{"formula": "gas-phase EI fragmentation Si(CF3)Cl2 + e⁻ → [Si(CF3)Cl]⁺ + Cl + 2e⁻", "xc": "CCSD(T)//ωB97X-D3(BJ)", "remark": "not checked against measurements", "minimum energy thermochemically required for the reaction at 0 K [eV]": 12.78}
{"formula": "rhombohedral LaNi2Si", "sg": "R-3m, No. 166", "xc": "PBEsol + Boltzmann transport", "remark": "the same calculation in r2SCAN missed its lab check", "a-axis electron mean free path at 295 K, ρλ/ρ_ph [nm]": 6.07, "electron mean free path λ along c at 295 K, from the ρλ product and the phonon-limited resistivity [nm]": 4.73, "current-weighted electron MFP along a at 295 K [nm]": 6.88, "electron mean free path along [001], weighted by contribution to the current, at 295 K [nm]": 5.47}
{"formula": "gas-phase reaction SiH3(NSi2H6) + HF → SiH3F + disilazane", "case": "NSi2H6: disilylamido", "xc": "PBE0-D3(BJ)", "magnitude of the imaginary vibrational frequency at the first-order saddle point [cm⁻¹]": 640, "breaking F-H bond length in the transition state [Å]": 1.270, "breaking Si-N bond length in the transition state [Å]": 1.873, "TS N-H bond distance (bond being made) [Å]": 1.168, "TS Si-F bond distance (bond being made) [Å]": 2.083}
{"formula": "cubic RuAl (ruthenium aluminide)", "sg": "Pm-3m, No. 221", "case": "freestanding 0.75 nm thick membrane with (100) surface orientation, made, 5 atomic layers, both faces Al-terminated, with 5.6 H atoms/nm² adsorbed in an ordered layer on the top face", "xc": "DFT (r2SCAN)", "remark": "this method missed its lab check on elements' work functions", "electron work function W, mean of the top and bottom sides [eV]": 4.28}
{"formula": "aluminum at the coincidence-lattice interface between Cu(111) and the C-terminated (-1-1-1) face of cubic 3C-SiC", "case": "one solute atom per 0.72 nm², matched at 13:9 surface cells, rotated by 13.9°, SiC strained by -1.4% and -1.4%", "xc": "DFT (PBEsol)", "remark": "the same calculation in r2SCAN missed its lab check; an idealized interface, with no sites tried inside the SiC; includes a transfer of charge that parted faces wouldn't have", "Rice-Wang strengthening energy per solute atom (positive = strengthening, negative = embrittling), solute remaining on the SiC surface [eV]": -1.86}
{"formula": "reaction Ni(cyclo[C(CHCH3)CHCHCHCH])(EtCp)* → Ni(EtCp)* + cyclo[C(CHCH3)CHCHCHCH]* on Ni(111)", "xc": "harmonic transition-state theory on r²SCAN+rVV10//rev-vdW-DF2", "remark": "the same calculation in rev-vdW-DF2 missed its lab check on barriers; its magnetic state may differ from rev-vdW-DF2's", "log10(k_1/s⁻¹), forward step, T = 200 °C": 7.8, "log10(k_1/s⁻¹), forward step, T = 300 °C": 8.8, "log10(k_1/s⁻¹), forward step, T = 400 °C": 9.5, "lg(k_rev/s⁻¹) at 300 °C, site-normalised, unit coverages": 7.6}
{"formula": "F-doped Σ3 (111)[1-10] symmetric tilt grain boundary of fcc Rh", "case": "one solute atom per 0.75 nm²", "xc": "RPBE", "remark": "only its sign in r2SCAN was checked against measurements", "effect of solute on work of separation, per solute atom, Rice-Wang (positive = cohesion-enhancing, negative = embrittling), without solute rearrangement to other surface sites [eV]": -2.64}
{"formula": "second transition state in the aqueous cleavage of the Ge-Ge bond of GeH(OH)2-GeH3 (a cluster model of germanium) by OH⁻", "case": "3 further explicit waters, etchant at 1 mol/L, associative path; at this point: Ge-Ge breaks", "xc": "ωB97M-V/SMD//B3LYP-D4", "bond order (Wiberg) of the Ge–Ge linkage to the departing fragment": 0.27, "IAO partial charge of the central Ge [e]": 1.39, "partial charge on the leaving germanium from intrinsic atomic orbital analysis [e]": -0.33}
{"formula": "Ir", "sg": "Fm-3m", "case": "free-standing 1.77 nm thick (110) film, 13 atomic layers", "xc": "DFT (r2SCAN)", "electronic density of states at the Fermi energy, N(E_F) [states/(eV atom)]": 1.03}
{"formula": "single gas-phase pair of neutral Nb and Ru atoms", "case": "lowest electronic state found, spin-unrestricted", "xc": "scalar-relativistic r²SCAN", "⟨S²⟩ at 0.3 Å": 3.75, "⟨S²⟩ at 0.35 Å": 0.76, "⟨S²⟩ at 0.4 Å": 1.45, "⟨S²⟩ at 0.45 Å": 3.76, "⟨S²⟩ at 0.5 Å": 3.76, "⟨S²⟩ at 0.6 Å": 3.76}
{"formula": "Ni in place of one Ru atom in the top plane of the Ru(0001) surface", "xc": "rev-vdW-DF2", "perpendicular height of nickel measured from the outermost atoms of the clean surface [Å]": -0.03, "shift of Ni from its lattice site [Å]": 0.03, "nearest Ni–Ru separation [Å]": 2.56, "net charge on nickel (Bader partitioning) [e]": -0.03, "largest host-lattice atomic displacement u_max [Å]": 0.02}
{"formula": "amorphous InGaZnO4", "case": "In atom (bonded to 5 O at 2.05 to 2.27 Å), defect-free, quenched sample 6", "xc": "LAK on r²SCAN geometries", "remark": "such values missed their lab check, which had only other elements; a learned potential made the glass; the sign means little, as η is near 1", "quadrupole coupling constant C_Q of ¹¹⁵In [MHz]": -207}
{"formula": "solid Hf(C6H7N2)2(NMe2)2 (C6H7N2 has SMILES CN=c1cccc[n-]1)", "case": "molecular crystal, space group Fdd2, 2 formula units per primitive cell, hypothetical packing copied from the Ti analogue", "xc": "rev-vdW-DF2", "remark": "this method missed its lab check on differences between like compounds; this functional's sublimation energies depend on the pseudopotentials", "ΔE_sub (static, no vibrations) [kJ mol⁻¹]": 129.4, "sublimation enthalpy at 298 K, estimated as the static lattice energy magnitude minus 2RT [kJ mol⁻¹]": 124.4, "intermolecular cohesive energy (molecules fixed in their crystal conformation) [kJ mol⁻¹]": 132.5, "ΔE_relax (isolated molecule, crystal geometry → optimized geometry) [kJ mol⁻¹]": -3.1}
{"formula": "Sn-substituted Pca2₁ ZrO2, 18.8% of cation sites", "case": "stress-free, one quasi-random Zr26Sn6O64 cell", "xc": "DFT (r2SCAN)", "mean strain-clamped static permittivity, electronic plus ionic": 25.3, "ε_a at fixed strain (static, long axis)": 19.3, "low-frequency dielectric constant along [010], clamped cell": 26.6, "clamped static relative permittivity along the polar axis c": 30.1}
{"formula": "gas-phase reaction GaCl(NMe2)2 → GaCl(NMe2) + NMe2", "xc": "ωB97M-V//PBE0-D3(BJ)", "remark": "not checked against measurements", "ΔH_diss(298 K) of the bond [kJ mol⁻¹]": 303.7, "Gibbs free energy change of the reaction at 298 K and 1 bar [kJ mol⁻¹]": 246, "Gibbs free energy change of the reaction at 500 K and 1 bar [kJ mol⁻¹]": 207, "Gibbs free energy change of the reaction at 700 K and 1 bar [kJ mol⁻¹]": 168}
{"formula": "dissociation of an isolated AlFBr2 molecule into AlBr2 and F⁻ upon capture of a free electron", "xc": "r²SCAN-D4//ωB97X-D3(BJ)", "remark": "not checked against measurements", "minimum energy thermochemically required for the reaction at 0 K [eV]": 3.10}
{"formula": "initially clean diamond(100)-(2×1) with symmetric dimers after adsorption of 23.7 H atoms per nm²", "case": "removal of one surface atom as CH3(g), 1.01 nm² cell", "xc": "r²SCAN+rVV10", "remark": "not checked against measurements; a rebuilt layer, which a real surface needn't reach; an upper bound; r2SCAN+rVV10's magnetism here may be an artefact", "energy of removal at the most favourable site found, using surface ligands where any are needed [eV]": 3.88}
{"formula": "amorphous Si3N4 with 4.3 NH2 and 4.3 NH per nm²", "case": "reaction N-[C6H12BO2]* + MoO2Cl2 → N-MoOCl2(O[C6H12BO2])* at a full inhibitor layer of pinacolborane (bound by HBpin + H* → BC6H12O2* + H2; 1.7 per nm²), less one molecule per cell,, 1.16 nm² cell, gas at 10 Pa", "xc": "transition-state theory on optB88-vdW//r²SCAN+rVV10", "remark": "not checked against measurements; its edge-sharing tetrahedra may be unusually reactive; one patch of a glass that a learned potential made; the product can fall back, so it assumes a further step that takes 1 s; the slab has a lower form; with estimated vibrations", "lg(r_net / s⁻¹) per site, competing pathways excluded, T = 250 °C": -8.5, "lg(r_net / s⁻¹) per site, competing pathways excluded, T = 400 °C": -5.5, "lg(r_net / s⁻¹) per site, competing pathways excluded, T = 550 °C": -6.0}
{"formula": "SiCl2I2 adspecies on the Si termination of CoSi2(111)", "xc": "RPBE//rev-vdW-DF2", "remark": "the same calculation in rev-vdW-DF2 missed its lab check", "adsorption energy ΔE_ads (exothermic negative) [eV]": 0.29, "formation energy with HCl(g), SiH4(g), HI(g) and H2(g) as reference species [eV]": -2.21}
{"formula": "the reaction Al(CH3CH(CH2)CH3)3Cl* + Rh(PF3)2* → Al(CH3CH(CH2)CH3)2Cl* + Rh(CH3CH(CH2)CH3)(PF3)2* on Al/Rh-terminated RhAl(110)", "xc": "harmonic transition-state theory on r²SCAN+rVV10//rev-vdW-DF2", "remark": "the same calculation in rev-vdW-DF2 missed its lab check on barriers; an adsorbate has partly split", "lg(k_rev/s⁻¹) at 300 °C, site-normalised, unit coverages": -3.4}
{"formula": "RuCp2 adsorbed on bare Cu2O(111)", "case": "coverage 0.81 per nm², intact", "xc": "RPBE-D3//r²SCAN+rVV10", "remark": "not checked against measurements", "adsorbate binding energy E_b (more negative = stronger binding) [eV]": -1.17}
{"formula": "aqueous cleavage of the Si-N bond of Si(OSi(OH)3)(OH)2-NHSiH3 (a cluster model of nitride with silica on it) by water (helped by H3PO4)", "case": "3 further explicit waters, etchant at 1 mol/L, associative path", "xc": "B3LYP-D4/C-PCM", "remark": "this method missed its lab check; ωB97M-V's Si-N barriers are far below those from measured etch rates", "ΔG at 25 °C from the lower to the upper of the two points defining the ωB97M-V barrier [kJ mol⁻¹]": 21.7}
{"formula": "single gas-phase pair of neutral N and Hg atoms", "case": "lowest electronic state found", "xc": "scalar-relativistic r²SCAN", "E_HOMO at R = 0.5 Å [eV]": -5.78, "E_HOMO at R = 0.6 Å [eV]": -5.13, "E_HOMO at R = 0.7 Å [eV]": -4.96, "E_HOMO at R = 0.8 Å [eV]": -4.91, "E_HOMO at R = 0.9 Å [eV]": -4.91, "E_HOMO at R = 1 Å [eV]": -4.95}
{"formula": "zinc-blende indium antimonide", "case": "interstitial tungsten atom (W_i)", "xc": "DD-RSH-CAM", "remark": "this charge state isn't settled", "d_NN(W–Sb) at q = +2 [Å]": 2.79, "d_NN(W–In) at q = +1 [Å]": 2.72}
{"formula": "single gas-phase pair of neutral Sr and Tl atoms", "case": "lowest electronic state found, relative to the separate atoms", "xc": "scalar-relativistic Hartree-Fock", "remark": "not checked against measurements; lacks spin-orbit coupling, which matters here", "E_int at R = 1.8 Å [eV]": 15.74, "E_int at R = 2 Å [eV]": 8.387, "E_int at R = 2.2 Å [eV]": 4.414, "E_int at R = 2.4 Å [eV]": 2.244, "E_int at R = 2.6 Å [eV]": 1.090, "E_int at R = 2.8 Å [eV]": 0.524}
{"formula": "4H-silicon carbide", "sg": "P6_3mc, No. 186", "case": "chlorine incorporated on the carbon sublattice complexed with a vacancy on the silicon sublattice (Cl_C–V_Si), 4H polytype, charge 0, spin 1/2, on the hexagonal site of C and the quasi-cubic site of Si, about C1 symmetry, nucleus: C with 3 Si at 1.79 to 1.80 Å, 3.37 Å from the atom with the most spin", "xc": "hybrid DFT (HSE06)", "isotropic ¹³C hyperfine coupling constant [MHz]": 26.3, "¹³C anisotropic hyperfine parameter b (A∥ = a + 2b) [MHz]": 12.1, "Voronoi spin population of the atom [electrons]": 0.126, "s-projected spin magnetization within the atom's PAW sphere [electrons]": 0.006, "net p-electron spin within the atom's projector augmented-wave sphere [electrons]": 0.067}
{"formula": "conversion of N2H4* + F* to NH2NH* + HF* on the N termination of ε-TaN(10-11)", "xc": "harmonic transition-state theory on r²SCAN+rVV10//rev-vdW-DF2", "remark": "the same calculation in rev-vdW-DF2 missed its lab check on barriers; a reactant or product has no intact minimum", "log10 of the forward rate constant in site⁻¹ s⁻¹ at 200 °C and unit coverages": -5.7, "log10 of the forward rate constant in site⁻¹ s⁻¹ at 300 °C and unit coverages": -2.1, "log10 of the forward rate constant in site⁻¹ s⁻¹ at 400 °C and unit coverages": 0.4}
{"formula": "gaseous MoCl5(SMe)⁺", "case": "doublet, rearranged, cation of: pentachloro(methanethiolato)molybdenum", "xc": "ωB97X-D3(BJ)", "ZPVE [eV]": 1.301}
{"formula": "H2* on Al/Ni-terminated NiAl(110) precovered with 12.8 Al*/nm²", "case": "0.94 nm² cell", "xc": "RPBE//rev-vdW-DF2", "remark": "the same calculation in rev-vdW-DF2 missed its lab check on clean surfaces", "adsorption energy ΔE_ads (exothermic negative) [eV]": 0.01, "change in adsorption energy relative to the clean surface (positive = weaker binding) [eV]": 0.00}
{"formula": "zinc-blende aluminum arsenide", "case": "silicon incorporated on the aluminum sublattice (Si_Al)", "xc": "DD-RSH-CAM + a hydrogenic model with r²SCAN's band mass", "remark": "this method missed its lab check", "(0/+) donor level above the valence band [eV]": 2.19, "(0/+) donor level below the conduction band [eV]": 0.04, "measured": "AlAs (F-43m): defect level below the conduction band 0.07 eV (for Si, donor, approximate)"}
{"formula": "antiparallel bilayer of GaS sliding from AbbA BaaB to AbbA CbbC stacking", "case": "sites lettered from the bottom, anions in capitals", "xc": "rev-vdW-DF2", "remark": "not checked against measurements", "fixed lattice constant (a = a_monolayer) [Å]": 3.600}
{"formula": "otherwise clean Si(001)-2×1", "case": "reaction BH2* → BH* + H* (decomposition of an adsorbed fragment; the group's H moves to a surface Si atom that is three or more bonds from its site, and its B atom bonds to a surface Ge atom that is bonded to its site) at the two atoms of one dimer (Ge-BH2 and Ge-H), 2.36 nm² cell", "xc": "transition-state theory on rev-vdW-DF2//r²SCAN+rVV10", "remark": "r2SCAN+rVV10 missed its lab check on barriers; a state with two lone dangling bonds may have a lower, spin-polarized form; the surface rearranged as it relaxed", "base-10 logarithm of the barrier-crossing rate constant in s⁻¹ at 400 °C": 2.7, "base-10 logarithm of the barrier-crossing rate constant in s⁻¹ at 600 °C": 5.1, "base-10 logarithm of the barrier-crossing rate constant in s⁻¹ at 800 °C": 6.6, "base-10 logarithm of the barrier-crossing rate constant in s⁻¹ at 1000 °C": 7.6}